Simulation summary

PBEsol gives Fe3PtSi4 (space group R3) a maximum atom-resolved spin moment of 0.720 Bohr magnetons.